Relaxed structures from a DFT study of these cases:
- C on O's site with added F near the interface of amorphous HfO2 on amorphous In2O3
- C on O's site near the interface of amorphous HfO2 on amorphous In2O3

They can include metastable forms and reference structures, such as a clean host or a free molecule. Learned potentials proposed many of the starting structures, and made any amorphous part.

A periodic cell (CFHf40In52O157, charge +5), relaxed in r2SCAN:
251
Lattice="11 0 0 0 11 0 0 0 26.2338" pbc="T T T"
O 7.701 3.721 0.016
O 9.503 6.945 0.239
In 2.014 5.454 0.32
Hf 7.764 8.096 0.259
O 5.824 9.428 0.285
O 10.929 4.477 0.387
Hf 5.825 5.316 0.386
O 4.069 6.274 0.431
In 9.747 0.148 0.633
O 1.084 0.83 0.602
O 7.733 0.959 0.731
In 4.146 8.264 0.947
O 2.712 3.557 1.11
O 2.444 9.501 1.177
In 5.86 0.245 1.491
O 3.862 1.144 1.65
In 0.722 2.818 1.604
O 6.823 6.918 1.612
O 8.569 9.461 1.575
In 0.526 8.475 1.766
O 9.931 1.74 2.038
In 10.167 5.648 1.993
O 1.666 6.727 2.001
In 8.015 2.784 2.076
O 5.504 4.618 2.266
In 2.19 0.183 2.502
O 6.165 1.977 2.661
In 4.243 2.994 2.762
O 8.522 4.692 2.832
O 0.539 4.445 3.033
O 4.442 7.729 3.01
O 10.207 7.446 3.105
O 0.476 10.047 3.22
In 6.867 5.847 3.364
O 6.022 10.194 3.43
O 1.412 1.882 3.492
In 2.938 6.394 3.54
In 7.919 9.131 3.466
In 10.254 1.186 4.077
O 8.31 2.142 4.134
O 3.319 4.573 4.459
O 7.867 7.381 4.515
O 3.022 10.52 4.515
In 4.593 9.06 4.628
In 6.533 1.037 4.653
O 4.497 2.148 4.675
In 1.304 3.683 4.798
O 8.354 10.611 4.852
In 10.221 6.839 5.052
O 2.601 7.771 5.174
In 1.228 9.54 5.176
O 6.546 5.004 5.254
O 10.486 2.864 5.45
In 8.481 3.578 5.66
O 10.972 0.185 5.771
In 4.957 3.834 5.905
O 0.835 5.605 5.873
In 3.402 0.984 6.053
O 9.071 5.568 6.211
O 5.378 7.954 6.209
O 6.787 2.498 6.32
O 10.739 8.501 6.268
O 5.357 10.934 6.338
In 7.114 6.68 6.427
O 1.871 2.476 6.62
In 9.227 9.992 6.579
In 2.663 6.427 6.813
O 2.304 10.273 7.239
In 10.997 1.709 7.311
O 4.288 2.417 7.423
O 4.323 5.241 7.426
O 7.979 8.443 7.361
In 10.59 5.054 7.639
O 9.434 3.176 7.733
In 5.955 9.351 7.708
In 6.077 1.527 8.019
C 2.839 9.337 7.969
O 2.149 8.214 8.058
O 1.714 5.199 8.333
O 10.169 10.928 8.28
In 2.781 3.39 8.469
O 7.461 5.585 8.461
O 3.887 9.503 8.617
O 7.169 10.9 8.647
O 10.456 6.926 8.729
In 0.133 8.949 8.717
O 5.984 7.83 9.163
In 5.541 5.177 9.278
In 8.215 7.432 9.27
O 1.319 2.043 9.39
O 6.406 3.062 9.44
F 4.462 0.879 9.534
In 8.441 3.749 9.528
O 10.454 4.461 9.848
In 8.745 0.05 10.014
O 9.456 9.05 9.985
O 3.931 4.003 10.146
In 0.962 5.974 10.101
In 2.437 0.495 10.265
O 1.349 9.794 10.333
O 9.247 1.972 10.657
O 3.09 7.232 11.042
In 5.229 7.967 11.049
In 5.101 2.444 11.146
In 0.185 2.89 11.143
O 5.501 5.906 11.325
O 7.66 7.538 11.304
O 7.763 4.386 11.418
O 0.212 7.128 11.605
O 1.548 4.648 11.687
O 3.379 1.408 11.775
O 6.59 1.299 12.001
In 3.564 5.329 11.971
In 9.43 8.368 12.044
In 1.74 8.534 12.007
O 8.62 10.405 12.111
In 8.149 2.682 12.495
In 7.407 5.973 12.653
O 0.707 1.56 12.82
O 10.101 3.688 12.899
O 5.53 8.902 12.865
O 4.457 3.632 13.01
In 10.959 5.532 13.088
In 6.762 10.546 13.15
O 0.068 9.132 13.283
In 2.723 2.452 13.435
O 9.272 6.822 13.513
O 2.988 9.104 13.515
In 10.085 10.919 13.597
O 3.761 6.106 14.024
O 9.054 1.631 14.081
O 7.036 3.419 14.229
O 1.416 3.936 14.292
O 6.409 6.051 14.44
O 3.488 1.042 14.72
Hf 10.912 2.633 14.664
Hf 4.392 8.116 14.664
O 8.79 9.399 14.666
Hf 5.307 4.295 14.833
O 0.646 6.432 14.827
In 2.087 10.475 14.791
O 6.733 0.391 15.074
O 0.332 0.56 15.224
Hf 10.32 8.021 15.254
Hf 2.335 5.534 15.532
O 6.165 8.495 15.494
Hf 7.806 2.217 15.733
O 9.501 3.659 15.696
O 1.102 8.877 15.717
O 3.48 3.834 15.818
O 3.762 9.746 16.051
O 9.046 6.524 16.249
Hf 4.807 0.633 16.256
O 5.784 2.604 16.329
O 3.314 7.205 16.26
Hf 7.015 6.875 16.374
Hf 7.966 10.03 16.461
O 9.022 0.794 16.617
O 0.769 2.495 16.628
O 5.623 5.356 16.655
O 9.859 9.171 16.963
Hf 9.249 4.774 17.352
O 1.748 5.069 17.39
Hf 2.254 8.584 17.351
Hf 10.99 0.817 17.457
O 6.212 10.792 17.47
O 7.937 3.233 17.579
O 7.439 8.399 17.633
O 3.535 1.166 17.667
Hf 2.468 3.113 17.682
Hf 6.143 4.022 18.035
O 1.335 10.382 17.955
O 0.689 7.469 18.071
O 7.518 5.669 18.234
O 4.296 3.48 18.538
O 10.55 4.498 18.776
Hf 10.069 8.642 18.948
O 8.482 10.273 18.859
O 1.397 1.686 18.967
O 9.962 1.609 19.058
Hf 6.525 9.696 19.123
O 3.123 9.064 19.176
Hf 1.188 5.837 19.337
Hf 2.842 0.157 19.419
O 5.757 7.896 19.435
O 2.052 3.894 19.648
O 3.12 6.254 19.602
O 8.973 7.278 19.85
O 4.909 10.765 19.891
Hf 0.146 2.959 20.147
O 6.059 4.475 20.09
Hf 7.069 6.432 20.212
O 10.514 9.999 20.341
Hf 8.888 0.58 20.46
Hf 4.04 3.701 20.526
Hf 3.974 7.689 20.517
O 7.181 1.822 20.628
O 0.417 7.506 20.557
O 3.616 1.725 20.805
O 7.141 10.266 21.082
O 0.232 4.946 21.177
O 8.387 5.142 21.227
O 1.921 10.757 21.256
O 9.542 2.487 21.4
Hf 5.586 0.803 21.503
O 5.418 6.638 21.487
Hf 9.841 6.55 21.8
Hf 0.826 9.117 21.774
Hf 7.427 3.514 21.86
O 1.059 2.467 21.989
O 3.154 4.712 21.995
O 7.759 7.583 21.999
O 2.733 8.109 22.054
O 5.344 2.875 22.16
O 9.29 0.125 22.42
O 9.989 8.508 22.64
O 4.264 10.946 22.746
Hf 2.495 1.109 22.813
Hf 8.038 9.538 22.906
Hf 1.293 4.45 22.964
O 6.437 4.814 23.214
O 0.678 6.498 23.165
Hf 10.235 1.766 23.304
Hf 6.378 6.846 23.366
O 6.798 0.359 23.584
O 8.244 2.909 23.606
Hf 4.428 4.391 23.627
O 6.138 8.882 23.627
O 3 2.814 23.844
O 9.252 6.213 23.83
O 0.841 0.583 23.86
O 4.454 6.471 23.854
O 1.124 9.024 23.865
O 10.809 3.62 24.022
Hf 2.581 7.328 23.993
O 2.478 5.203 24.488
Hf 5.055 10.357 24.541
Hf 10.463 7.775 24.678
O 8.608 8.925 24.799
O 3.179 0.434 24.881
O 3.489 8.906 25.044
O 9.355 1.151 25.051
Hf 7.4 1.774 25.102
In 9.303 4.603 25.148
O 6.796 6.615 25.366
O 4.979 3.835 25.512
Hf 1.691 10.228 25.473
O 5.501 1.09 25.66
O 1.244 7.258 25.657
In 3.595 2.199 25.932
O 10.854 9.449 26.23

A periodic cell (CHf40In52O157, charge +6), relaxed in r2SCAN:
250
Lattice="11 0 0 0 11 0 0 0 26.2338" pbc="T T T"
O 7.695 3.721 0.027
O 10.853 9.444 0.002
O 9.491 6.933 0.232
In 2.007 5.45 0.335
Hf 7.749 8.09 0.252
O 5.818 9.42 0.294
O 10.915 4.472 0.394
Hf 5.827 5.301 0.391
O 4.068 6.261 0.443
In 9.743 0.149 0.64
O 1.076 0.825 0.608
O 7.722 0.975 0.748
In 4.143 8.252 0.954
O 2.695 3.555 1.118
O 2.451 9.5 1.185
In 5.853 0.243 1.502
In 0.708 2.82 1.615
O 6.834 6.9 1.61
O 8.563 9.466 1.551
O 3.86 1.154 1.672
In 0.532 8.469 1.767
In 10.129 5.641 1.986
O 1.674 6.73 2.019
O 9.921 1.737 2.054
In 8 2.783 2.096
O 5.513 4.596 2.267
In 2.188 0.184 2.506
O 6.151 1.967 2.696
In 4.228 2.995 2.804
O 8.506 4.687 2.876
O 0.507 4.455 3.048
O 4.469 7.706 3.022
O 10.172 7.455 3.084
O 0.486 10.04 3.227
In 6.835 5.848 3.375
In 7.947 9.123 3.443
O 6.041 10.182 3.437
O 1.407 1.882 3.494
In 2.959 6.377 3.541
In 10.252 1.18 4.091
O 8.305 2.143 4.158
O 3.341 4.528 4.397
O 7.832 7.394 4.511
O 3.051 10.517 4.534
In 4.616 9.048 4.629
In 6.542 1.02 4.652
O 4.5 2.13 4.744
In 1.311 3.682 4.795
O 8.409 10.61 4.818
In 10.265 6.819 5.016
O 2.606 7.768 5.173
In 1.252 9.546 5.173
O 6.535 5.007 5.282
O 10.487 2.865 5.46
In 8.489 3.607 5.649
O 0.01 0.198 5.793
In 4.966 3.795 5.941
O 0.848 5.608 5.873
In 3.397 0.958 6.106
O 9.081 5.606 6.208
O 5.341 7.924 6.239
O 10.758 8.49 6.232
O 6.784 2.512 6.328
O 5.432 10.909 6.35
In 7.131 6.707 6.41
In 9.271 9.971 6.539
O 1.914 2.542 6.605
In 2.635 6.475 6.829
In 0.016 1.75 7.314
O 2.277 10.309 7.251
O 4.231 5.153 7.402
O 7.941 8.496 7.403
O 4.253 2.194 7.63
O 9.444 3.23 7.744
In 10.584 5.1 7.652
In 5.902 9.314 7.749
In 6.149 1.477 7.985
C 2.86 9.456 8.044
O 2.258 8.289 8.158
O 1.685 5.239 8.348
O 10.085 10.968 8.273
In 2.809 3.434 8.471
O 7.454 5.641 8.456
O 10.491 7.036 8.69
O 3.883 9.766 8.701
In 0.138 9.058 8.757
O 6.938 10.84 8.925
O 5.759 7.695 9.127
In 5.478 5.424 9.233
In 8.307 7.444 9.246
O 1.234 2.151 9.32
O 6.384 3.097 9.309
In 8.369 3.8 9.501
O 10.317 4.655 9.879
O 9.441 9.107 10.026
In 8.678 0.073 10.082
O 3.957 4.163 10.123
In 0.998 6.11 10.082
O 1.28 9.828 10.395
In 2.033 0.681 10.614
O 9.226 2.019 10.623
In 0.129 3.054 11.029
O 2.97 7.254 11.014
In 5.104 8.041 11.032
In 5.31 2.747 11.127
O 7.632 7.518 11.219
O 3.697 1.438 11.443
O 7.518 4.284 11.427
O 5.436 6.005 11.381
O 1.503 4.728 11.641
O 0.131 7.168 11.594
O 6.624 1.366 11.957
In 3.513 5.377 11.984
In 9.342 8.365 12.07
In 1.648 8.551 12.053
O 8.532 10.395 12.192
O 1.029 1.563 12.344
In 8.21 2.673 12.506
In 7.311 5.98 12.604
O 5.492 8.915 12.849
O 10.143 3.658 12.88
O 4.492 3.676 12.992
In 10.91 5.558 13.034
In 6.598 10.636 13.088
In 2.847 2.366 13.242
O 10.974 9.085 13.346
O 9.19 6.752 13.473
O 2.962 9.107 13.494
In 9.886 10.779 13.815
O 3.7 6.136 14.004
O 9.127 1.645 14.072
O 1.514 3.831 14.22
O 7.071 3.372 14.253
O 6.383 5.998 14.442
O 3.59 0.995 14.595
Hf 10.96 2.66 14.672
Hf 4.351 8.093 14.671
O 8.733 9.242 14.746
O 0.615 6.353 14.814
In 2.115 10.467 14.805
Hf 5.334 4.241 14.864
O 0.408 0.615 15.03
O 6.773 0.364 15.06
Hf 10.33 7.954 15.305
Hf 2.332 5.484 15.51
O 6.114 8.438 15.5
Hf 7.834 2.183 15.738
O 9.562 3.633 15.718
O 1.098 8.866 15.719
O 3.51 3.826 15.844
O 3.748 9.732 16.051
Hf 4.814 0.62 16.246
O 5.804 2.565 16.334
O 9.043 6.482 16.258
O 3.288 7.173 16.259
Hf 7.005 6.84 16.364
Hf 7.955 9.985 16.507
O 9.089 0.735 16.556
O 0.8 2.443 16.619
O 5.643 5.309 16.672
O 9.865 9.135 16.99
Hf 9.255 4.752 17.373
O 1.725 5.039 17.371
Hf 2.249 8.557 17.364
Hf 0.002 0.814 17.496
O 6.205 10.774 17.461
O 3.519 1.144 17.627
O 7.956 3.191 17.574
O 7.415 8.361 17.638
Hf 2.485 3.106 17.689
O 1.337 10.369 17.951
Hf 6.163 3.981 18.062
O 0.68 7.443 18.062
O 7.526 5.631 18.248
O 4.313 3.435 18.551
O 10.554 4.474 18.788
O 8.464 10.265 18.844
O 1.405 1.677 18.978
Hf 10.076 8.62 18.97
O 9.967 1.591 19.057
Hf 6.506 9.687 19.141
O 3.128 9.057 19.175
Hf 1.187 5.82 19.34
Hf 2.848 0.146 19.43
O 5.752 7.889 19.454
O 2.062 3.886 19.647
O 3.113 6.256 19.575
O 8.967 7.262 19.855
O 4.91 10.771 19.892
O 6.059 4.456 20.101
Hf 0.154 2.947 20.167
Hf 7.066 6.418 20.221
O 10.503 9.995 20.347
Hf 8.879 0.567 20.469
Hf 4.044 3.681 20.541
Hf 3.965 7.67 20.526
O 7.175 1.814 20.631
O 0.414 7.501 20.551
O 3.611 1.71 20.818
O 7.141 10.255 21.082
O 0.237 4.934 21.18
O 8.386 5.128 21.234
O 1.916 10.746 21.252
O 9.541 2.466 21.399
Hf 5.588 0.793 21.529
O 5.407 6.616 21.489
Hf 9.838 6.536 21.809
Hf 0.824 9.108 21.783
Hf 7.422 3.505 21.871
O 1.059 2.458 21.995
O 3.152 4.705 21.996
O 7.749 7.572 22
O 2.723 8.097 22.056
O 5.339 2.86 22.172
O 9.278 0.115 22.425
O 9.984 8.496 22.639
O 4.25 10.926 22.749
Hf 2.491 1.1 22.823
Hf 8.034 9.524 22.911
Hf 1.293 4.438 22.978
O 6.429 4.804 23.218
O 0.674 6.487 23.168
Hf 10.225 1.753 23.315
Hf 6.367 6.838 23.37
O 6.777 0.364 23.574
O 8.241 2.903 23.614
Hf 4.419 4.385 23.637
O 6.136 8.876 23.635
O 2.987 2.81 23.848
O 9.247 6.204 23.829
O 0.833 0.571 23.862
O 4.444 6.465 23.858
O 1.118 9.015 23.87
O 10.803 3.608 24.026
Hf 2.573 7.321 24.002
O 2.474 5.196 24.499
Hf 5.045 10.349 24.548
Hf 10.457 7.768 24.685
O 8.608 8.917 24.799
O 3.172 0.434 24.888
O 3.482 8.901 25.049
O 9.336 1.135 25.055
Hf 7.387 1.775 25.114
In 9.297 4.596 25.15
O 6.787 6.605 25.364
O 4.977 3.82 25.516
Hf 1.685 10.223 25.48
O 5.493 1.076 25.671
O 1.238 7.25 25.668
In 3.585 2.196 25.949

A periodic cell (CFHf40In52O157, charge +5), relaxed in HSE06:
251
Lattice="11 0 0 0 11 0 0 0 26.2338" pbc="T T T"
O 7.745 3.666 0.005
O 10.854 9.438 0.033
In 2.011 5.444 0.321
O 9.505 6.944 0.278
Hf 7.781 8.07 0.292
O 5.791 9.428 0.299
O 10.935 4.478 0.402
Hf 5.791 5.328 0.383
O 4.053 6.282 0.428
O 1.09 0.827 0.611
In 9.736 0.128 0.66
O 7.729 0.936 0.754
In 4.121 8.266 0.95
O 2.711 3.548 1.093
O 2.432 9.504 1.186
In 5.846 0.248 1.495
In 0.734 2.81 1.594
O 6.778 6.904 1.612
O 8.545 9.438 1.632
O 3.864 1.163 1.673
In 0.519 8.478 1.809
O 9.94 1.738 2.028
In 10.194 5.633 2.032
O 1.657 6.724 1.983
In 8.025 2.762 2.081
O 5.517 4.588 2.244
In 2.184 0.187 2.505
O 6.177 1.968 2.69
In 4.248 3.004 2.776
O 8.525 4.669 2.82
O 0.555 4.412 3.023
O 4.358 7.751 3.004
O 10.273 7.397 3.147
O 0.476 10.06 3.229
In 6.88 5.82 3.341
O 5.968 10.204 3.411
O 1.402 1.884 3.495
In 7.857 9.173 3.522
In 2.87 6.43 3.57
In 10.313 1.276 4.08
O 8.351 2.12 4.149
O 3.29 4.602 4.428
O 7.887 7.369 4.476
O 2.983 10.551 4.527
In 6.531 1.049 4.636
In 4.518 9.088 4.586
O 4.469 2.208 4.707
In 1.318 3.723 4.808
O 8.173 10.563 4.99
In 10.15 6.915 5.119
O 6.455 5.072 5.231
O 2.529 7.807 5.192
In 1.154 9.609 5.207
O 10.512 2.932 5.475
In 8.509 3.579 5.662
O 10.864 0.243 5.781
In 4.906 3.88 5.934
O 0.768 5.653 5.886
In 3.387 1.025 6.069
O 5.405 8.041 6.127
O 6.752 2.6 6.238
O 9.023 5.572 6.252
O 10.648 8.593 6.267
O 5.344 10.997 6.332
In 7.077 6.7 6.365
O 1.898 2.524 6.616
In 9.116 10.081 6.725
In 2.518 6.498 6.844
O 2.248 10.394 7.185
In 0.033 1.728 7.336
O 4.205 5.326 7.365
O 7.95 8.324 7.401
O 4.301 2.362 7.543
In 10.566 5.029 7.654
In 5.958 9.339 7.667
In 6.164 1.453 7.828
O 9.43 3.171 7.751
C 2.846 9.535 7.951
O 2.22 8.386 8.094
O 7.458 10.859 8.215
O 1.64 5.153 8.34
O 10.256 10.957 8.352
In 2.82 3.418 8.525
O 7.339 5.557 8.541
O 3.893 9.824 8.553
O 10.538 7.003 8.678
In 0.161 9.057 8.813
O 5.709 7.805 9.082
In 5.33 5.72 9.229
In 8.423 7.316 9.191
O 1.265 2.147 9.359
O 6.571 2.561 9.46
In 8.291 3.727 9.499
O 10.225 4.614 9.875
In 8.595 0.034 10.043
O 9.401 9.075 9.999
O 4.094 4.206 10.067
In 0.956 6.039 10.108
O 1.301 9.797 10.471
F 6.389 10.228 10.644
In 1.998 0.662 10.679
O 9.2 1.96 10.676
O 2.689 7.062 10.877
In 0.092 3.024 11.035
In 5.342 2.754 11.136
In 5.649 8.269 11.07
O 7.678 7.425 11.158
O 3.647 1.537 11.407
O 7.363 4.244 11.418
O 5.363 6.214 11.401
O 1.47 4.628 11.638
O 0.028 7.113 11.609
In 3.489 5.42 11.94
In 9.326 8.342 12.073
In 1.643 8.434 12.055
O 8.575 10.38 12.214
O 6.529 1.526 12.296
O 1.015 1.562 12.385
In 8.208 2.708 12.531
In 7.241 5.934 12.622
O 10.119 3.648 12.888
O 4.477 3.737 12.98
In 10.833 5.548 13.043
O 5.592 8.912 13.018
In 6.626 10.677 13.073
In 2.856 2.4 13.232
O 9.076 6.705 13.449
O 10.957 9.023 13.374
O 2.981 9.005 13.473
In 9.899 10.763 13.808
O 3.615 6.116 13.978
O 9.123 1.636 14.081
O 1.505 3.809 14.246
O 7.137 3.569 14.322
O 6.204 6.166 14.416
O 3.577 1 14.582
Hf 4.446 8.007 14.641
Hf 10.976 2.611 14.672
In 2.162 10.421 14.746
O 0.571 6.354 14.794
O 8.754 9.246 14.803
Hf 5.307 4.295 14.859
O 0.432 0.558 15.002
O 6.794 0.373 15.102
Hf 10.365 7.995 15.334
Hf 2.294 5.489 15.491
Hf 7.832 2.214 15.715
O 9.612 3.623 15.732
O 6.106 8.454 15.675
O 1.137 8.857 15.715
O 3.515 3.859 15.854
O 3.761 9.725 16.026
Hf 4.827 0.591 16.225
O 3.296 7.146 16.247
O 5.806 2.575 16.308
O 9.078 6.502 16.282
Hf 7.04 6.875 16.411
Hf 7.979 10.034 16.54
O 9.095 0.78 16.566
O 0.823 2.376 16.609
O 5.691 5.319 16.661
O 9.954 9.273 17.014
Hf 2.291 8.551 17.346
Hf 9.275 4.742 17.363
O 1.694 5.016 17.361
Hf 0.014 0.753 17.493
O 6.195 10.74 17.484
O 3.563 1.144 17.631
O 7.96 3.2 17.558
Hf 2.492 3.092 17.67
O 7.577 8.362 17.698
O 1.415 10.37 17.944
Hf 6.168 3.98 18.042
O 0.676 7.453 18.055
O 7.541 5.623 18.258
O 4.317 3.444 18.545
O 10.552 4.455 18.796
O 8.453 10.305 18.858
O 1.43 1.663 18.971
Hf 10.04 8.599 18.956
O 10.006 1.554 19.069
O 3.168 9.044 19.162
Hf 6.521 9.671 19.155
Hf 1.184 5.81 19.323
Hf 2.871 0.136 19.414
O 5.773 7.858 19.424
O 2.07 3.877 19.634
O 3.103 6.261 19.568
O 8.967 7.236 19.894
O 4.928 10.741 19.923
O 6.067 4.438 20.097
Hf 0.176 2.926 20.157
Hf 7.077 6.395 20.233
O 10.501 9.956 20.328
Hf 8.896 0.561 20.48
Hf 4.05 3.657 20.531
O 0.404 7.479 20.546
Hf 3.975 7.663 20.51
O 7.189 1.794 20.657
O 3.629 1.692 20.818
O 7.157 10.234 21.099
O 0.246 4.913 21.176
O 1.92 10.729 21.246
O 8.389 5.11 21.255
O 9.569 2.435 21.398
Hf 5.605 0.77 21.545
O 5.419 6.628 21.487
Hf 9.849 6.518 21.817
Hf 0.825 9.087 21.772
Hf 7.416 3.493 21.88
O 1.076 2.447 21.996
O 3.162 4.679 21.989
O 7.761 7.546 22.037
O 2.726 8.09 22.04
O 5.347 2.848 22.171
O 9.299 0.086 22.431
O 9.991 8.472 22.652
Hf 2.501 1.084 22.815
O 4.257 10.924 22.763
Hf 8.041 9.506 22.927
Hf 1.299 4.424 22.965
O 0.698 6.479 23.143
O 6.426 4.797 23.216
Hf 10.233 1.734 23.317
Hf 6.357 6.833 23.382
O 6.782 0.339 23.583
O 8.246 2.858 23.599
Hf 4.419 4.368 23.632
O 6.137 8.866 23.64
O 3.005 2.789 23.848
O 0.85 0.565 23.864
O 9.298 6.176 23.865
O 4.441 6.448 23.857
O 1.115 9.007 23.869
O 10.813 3.588 24.024
Hf 2.568 7.312 23.99
O 2.475 5.18 24.486
Hf 5.049 10.335 24.563
Hf 10.463 7.755 24.694
O 8.608 8.898 24.821
O 3.181 0.423 24.903
O 3.471 8.896 25.046
O 9.353 1.108 25.064
Hf 7.411 1.755 25.12
In 9.335 4.571 25.172
O 6.805 6.601 25.373
O 4.98 3.824 25.514
Hf 1.681 10.223 25.484
O 1.241 7.228 25.639
O 5.507 1.079 25.669
In 3.603 2.189 25.938

A periodic cell (Hf40In52O158), relaxed in r2SCAN:
250
Lattice="11 0 0 0 11 0 0 0 26.2338" pbc="T T T"
O 10.819 9.398 0.018
O 9.414 6.911 0.201
Hf 5.842 5.245 0.334
O 4.105 6.226 0.334
Hf 7.692 8.084 0.262
O 5.7 9.341 0.3
O 10.872 4.499 0.351
In 2.019 5.47 0.397
O 0.988 0.781 0.591
In 9.71 0.13 0.676
O 7.661 0.932 0.739
O 2.652 3.533 1.012
O 2.497 9.539 1.146
In 4.08 8.093 1.235
In 5.791 0.172 1.522
In 0.676 2.816 1.54
O 6.718 6.881 1.533
O 3.818 1.167 1.646
O 8.485 9.433 1.59
In 0.571 8.487 1.833
O 9.84 1.804 2.02
In 10.061 5.613 2.003
O 2.006 6.934 1.989
In 7.888 2.788 2.132
O 5.595 4.463 2.16
In 2.17 0.181 2.551
O 6.113 1.872 2.743
O 8.369 4.727 2.725
In 4.215 2.961 2.824
O 0.622 4.515 2.896
O 10.297 7.379 3.077
O 4.532 7.484 3.246
O 0.48 10.052 3.248
O 1.34 1.925 3.426
In 6.686 5.911 3.357
O 5.934 10.121 3.419
In 7.876 9.18 3.546
In 2.714 6.436 3.859
In 10.237 1.362 4.091
O 8.257 2.176 4.217
O 3.424 4.466 4.229
O 7.876 7.353 4.453
O 3.022 10.584 4.49
In 1.359 3.737 4.744
In 6.459 0.989 4.751
O 4.47 2.071 4.819
In 4.556 9.043 4.759
O 8.143 10.589 5.016
In 10.316 6.934 5.111
O 6.578 4.974 5.236
O 1.186 5.841 5.419
O 2.663 8.034 5.359
In 1.222 9.741 5.351
O 10.53 3.033 5.484
O 10.803 0.303 5.736
In 8.418 3.554 5.785
In 4.918 3.87 5.829
In 3.349 0.884 6.228
O 9.158 5.559 6.167
O 5.41 7.868 6.26
O 10.678 8.638 6.29
O 6.606 2.505 6.414
In 7.181 6.673 6.4
O 5.294 10.801 6.41
O 2.053 2.63 6.494
In 9.1 10.105 6.778
In 2.62 6.625 6.996
In 0.203 1.722 7.319
O 4.188 5.061 7.398
O 7.905 8.391 7.445
O 2.003 10.679 7.431
In 10.461 4.928 7.748
O 9.344 3.087 7.756
In 5.891 9.243 7.842
In 6.082 1.349 8.089
O 1.522 5.053 8.146
O 4.005 1.742 8.161
O 10.292 0.047 8.3
In 2.852 3.494 8.445
O 7.51 10.863 8.372
O 7.45 5.59 8.457
O 10.425 6.862 8.554
O 2.022 7.745 8.61
In 0.588 9.264 8.613
O 5.452 7.633 9.098
In 5.488 5.525 9.24
In 8.537 7.379 9.183
O 1.303 2.163 9.264
O 6.412 2.932 9.397
O 4.894 10.592 9.455
In 2.804 0.486 9.565
In 8.351 3.742 9.553
O 10.309 4.55 9.942
In 1.082 6.245 9.876
O 9.741 9.099 9.903
In 8.921 0.062 9.96
O 4.014 4.274 10.106
O 1.522 10.084 10.391
O 9.256 1.991 10.705
O 5.319 10.147 10.8
In 0.237 2.921 10.996
In 5.209 2.709 11.105
O 7.723 7.57 11.097
In 5.08 8.094 11.095
O 3.074 7.301 11.226
O 3.458 1.593 11.266
O 7.563 4.388 11.439
O 1.542 4.753 11.519
O 5.489 6.063 11.493
O 0.254 7.232 11.511
In 9.467 8.409 11.91
In 1.739 8.732 11.925
In 3.531 5.391 11.988
O 6.554 1.519 12.134
O 8.536 10.397 12.068
In 8.212 2.768 12.502
In 7.354 6.113 12.583
O 0.756 1.642 12.767
O 10.134 3.741 12.89
In 10.985 5.596 12.862
In 6.526 10.621 12.853
O 4.419 3.649 13.01
In 2.765 2.293 13.106
O 5.641 8.767 13.104
O 0.034 9.174 13.288
O 9.275 6.869 13.413
O 2.989 9.069 13.547
In 9.899 10.86 13.652
O 9.078 1.671 14.059
O 3.845 6.054 14.117
O 1.538 3.898 14.213
O 7.029 3.484 14.268
O 6.5 6.087 14.502
O 3.497 1.006 14.581
Hf 0.001 2.654 14.56
O 0.629 6.399 14.702
Hf 4.411 8.112 14.7
O 8.727 9.3 14.687
Hf 5.278 4.351 14.809
In 2.046 10.447 14.766
O 6.701 0.366 15.014
O 0.295 0.535 15.156
Hf 10.312 7.979 15.167
Hf 2.292 5.495 15.482
Hf 7.781 2.209 15.673
O 9.556 3.626 15.685
O 1.076 8.815 15.687
O 6.095 8.458 15.782
O 3.495 3.861 15.899
O 3.718 9.744 16.042
Hf 4.785 0.614 16.168
O 5.767 2.569 16.33
O 9.1 6.52 16.254
O 3.234 7.177 16.28
Hf 7.032 6.836 16.407
Hf 7.918 10.025 16.418
O 8.97 0.78 16.563
O 0.793 2.429 16.582
O 5.609 5.347 16.675
O 9.924 9.364 16.906
Hf 9.271 4.727 17.302
O 1.627 5.048 17.338
Hf 2.171 8.531 17.341
Hf 10.956 0.75 17.373
O 6.132 10.712 17.434
O 7.928 3.212 17.533
O 3.537 1.158 17.619
Hf 2.451 3.111 17.631
O 7.709 8.362 17.71
O 1.392 10.41 17.853
Hf 6.122 3.974 18.002
O 0.558 7.476 18.087
O 7.52 5.622 18.222
O 4.28 3.437 18.543
O 10.507 4.438 18.782
Hf 9.824 8.615 18.799
O 8.377 10.353 18.822
O 1.386 1.66 18.947
O 9.959 1.546 19.026
O 3.078 9.051 19.149
Hf 6.468 9.675 19.101
Hf 1.115 5.813 19.33
O 5.738 7.841 19.325
Hf 2.815 0.142 19.36
O 3.041 6.284 19.525
O 2.029 3.882 19.614
O 8.951 7.182 19.873
O 4.874 10.709 19.91
Hf 0.136 2.903 20.121
O 6.037 4.422 20.078
Hf 7.042 6.378 20.192
O 10.417 9.881 20.239
Hf 8.858 0.555 20.431
Hf 4.009 3.623 20.516
Hf 3.927 7.677 20.467
O 7.133 1.763 20.613
O 0.419 7.393 20.612
O 3.572 1.669 20.799
O 7.105 10.201 21.066
O 0.198 4.873 21.177
O 8.349 5.085 21.224
O 1.84 10.719 21.204
O 9.507 2.433 21.367
O 5.378 6.643 21.425
Hf 5.564 0.728 21.554
Hf 0.759 9.06 21.718
Hf 7.378 3.462 21.838
Hf 9.818 6.487 21.792
O 1.017 2.414 21.967
O 3.116 4.675 21.952
O 7.708 7.542 21.988
O 2.692 8.075 22.016
O 5.305 2.808 22.153
O 9.27 0.061 22.383
O 9.942 8.454 22.615
O 4.192 10.882 22.746
Hf 2.433 1.045 22.795
Hf 7.999 9.492 22.889
Hf 1.264 4.388 22.975
O 6.372 4.785 23.147
O 0.642 6.426 23.176
Hf 10.169 1.715 23.298
Hf 6.322 6.815 23.344
O 6.73 0.326 23.524
O 8.179 2.826 23.564
Hf 4.369 4.358 23.606
O 6.091 8.846 23.618
O 0.777 0.542 23.841
O 2.932 2.781 23.787
O 9.22 6.173 23.807
O 4.399 6.439 23.788
O 1.051 8.977 23.838
O 10.747 3.568 23.999
Hf 2.524 7.29 23.977
O 2.45 5.16 24.489
Hf 4.96 10.259 24.577
Hf 10.41 7.741 24.689
O 8.561 8.904 24.783
O 3.105 0.419 24.873
O 9.285 1.079 25.038
O 3.404 8.888 24.958
Hf 7.338 1.732 25.111
In 9.27 4.598 25.158
O 6.809 6.557 25.3
O 4.975 3.753 25.441
Hf 1.649 10.168 25.481
O 5.451 1.002 25.647
O 1.202 7.217 25.659
In 3.565 2.167 25.924
O 7.652 3.662 26.173
